First-principles data

r2SCAN meta-GGA gives RaSr2PdO5 (space group Immm) (+1.6% uniaxial strain along [010]) a theoretical band gap E$_{g}$ of 0.00 eV.